With r2SCAN+rVV10 shifted to the HSE06 gap, we obtain for orthorhombic BaYCuTeS2 (space group #63) a long-wavelength index of refraction of 2.52, a high-frequency dielectric constant of 6.33, an index of refraction at 589 nm of 2.73, an optical birefringence (λ → ∞) of 0.082, a birefringence Δn at 589 nm of 0.103 and a direct absorption edge (α = 1 μm⁻¹) of 2.42 eV.

With r2SCAN shifted to the HSE06 gap, we obtain for orthorhombic BaAg2SiS4 (space group #23) a long-wavelength index of refraction of 2.35, a high-frequency dielectric constant of 5.54, an index of refraction at 589 nm of 2.48, an optical birefringence (λ → ∞) of 0.121, a birefringence Δn at 589 nm of 0.139 and a direct absorption edge (α = 1 μm⁻¹) of 3.27 eV.

With r2SCAN shifted to the HSE06 gap, we obtain for rhombohedral RbTl2In3F12 (space group #166) a long-wavelength index of refraction of 1.56, a high-frequency dielectric constant of 2.45, an index of refraction at 589 nm of 1.59, an optical birefringence (λ → ∞) of 0.034, a birefringence Δn at 589 nm of 0.037 and an Abbe value of 38.

Calculations on K2SnCl2F4 (space group I4/mmm) with r2SCAN shifted to the HSE06 gap yield a long-wavelength index of refraction of 1.47, a high-frequency dielectric constant of 2.18, an index of refraction at 589 nm of 1.49, an optical birefringence (λ → ∞) of 0.068, a birefringence Δn at 589 nm of 0.074 and an Abbe value of 57.

With r2SCAN+U shifted to the HSE06 gap, we obtain for monoclinic Fe3CrV4O16 (space group #5) a long-wavelength index of refraction of 2.23, a high-frequency dielectric constant of 4.98, an index of refraction at 589 nm of 2.34, an optical birefringence (λ → ∞) of 0.079, a birefringence Δn at 589 nm of 0.088 and an Abbe value of 15.

Calculations on monoclinic LiGeSbO5 (space group #15) with r2SCAN shifted to the HSE06 gap yield a long-wavelength index of refraction of 1.79, a high-frequency dielectric constant of 3.22, an index of refraction at 589 nm of 1.82, an optical birefringence (λ → ∞) of 0.019, a birefringence Δn at 589 nm of 0.020 and an Abbe value of 43.

With r2SCAN shifted to the HSE06 gap, we obtain for tetragonal ordered Ge0.25Si0.75 (space group #115) a long-wavelength index of refraction of 3.40, a high-frequency dielectric constant of 11.6, an index of refraction at 589 nm of 3.87, an optical birefringence (λ → ∞) of 0.004, a birefringence Δn at 589 nm of 0.008 and a direct absorption edge (α = 1 μm⁻¹) of 2.79 eV.

With r2SCAN+rVV10 shifted to the HSE06 gap, we obtain for triclinic ZnInGaTeSe3 (space group #1) a long-wavelength index of refraction of 2.68, a high-frequency dielectric constant of 7.19, an index of refraction at 589 nm of 3.02, an optical birefringence (λ → ∞) of 0.032, a birefringence Δn at 589 nm of 0.109 and a direct absorption edge (α = 1 μm⁻¹) of 2.14 eV.